First-principles data

WTeS (C2/m), sheet, 2 layers / HSE06@PBE / theoretical band gap 1.38 eV